When a Ge_Ga center (site 3 of 4) in Ga₈Ni₄Ca (C2/m) (substituted fraction x = 1/16) is calculated with HSE06, the substitution energy is 0.53 eV. When the (0 0 1) surface of Cu₆Ni (C2/m) (15.0-Å-thick slab) is calculated with r2SCAN (remark: doubtful: it includes the strain energy of another functional's geometry), the surface energy is 1.85 J/m². When a Rb_Ba center (11-fold site) in Ba₂SiSe₄ (P2₁/m) (6.25% Rb doping) is calculated with r2SCAN, the lattice constant a is 7.002 Å, the lattice constant b is 6.994 Å, the lattice constant c is 9.302 Å, the mean distance from the doped site to its 11 nearest neighbours is 3.607 Å and the change in volume per atom is -0.239 %. We ran HLE16 on a neutral Tiᵢ center in SnTiBa₂O₆ (Fm-3m) (periodic cell with 40 atoms) and found that its largest spin moment on one atom is 0.891 μB. When the (11-20) surface of CaSb (R3m) (4.8-Å-thick slab) is calculated with r2SCAN, the ionization potential is 3.90 eV. When a Zn_Ge center in Co₆SiGe₂ (P-62m) (substituted fraction x = 1/6) is calculated with r2SCAN (remark: doubtful), the net spin moment of the cell is 22.52 μB. When AgZr₅ (P4/mmm) is calculated with PBEsol, the energy of formation is -0.05 eV per atom. We ran HSE06 on the (010) surface of Cs2TlSb (Imm2) (9.4 Å film) and found that its surface energy is 0.20 J/m². When Zr substituting for Al (site 1 of 2) in D022 TiAl3 (I4/mmm) (1 in 27) is calculated with PBEsol, the substitution energy is 0.44 eV. When an I_Cl center in Eu₂H₃Cl (P-3m1) (substituted fraction x = 1/4) is calculated with PBEsol, the lattice constant a is 3.967 Å, the lattice constant c is 6.794 Å and the mean distance from the doped site to its 14 nearest neighbours is 3.255 Å. When a neutral Ca_Pt center in Pt₃NiCaO₈ (R-3m) (periodic cell with 26 atoms) is calculated with PBEsol+DMFT, the largest lasting moment of a d shell in the paramagnet is 1.891 μB and the largest instantaneous moment of a d shell is 1.920 μB. We ran r2SCAN on a neutral V_Ba center in HfBaAs₂ (P6₃/mmc) (periodic cell with 32 atoms) and found that its mean outward shift of the defect site's first shell of neighbours is 0.002 Å and its largest shift of a host atom is 0.029 Å.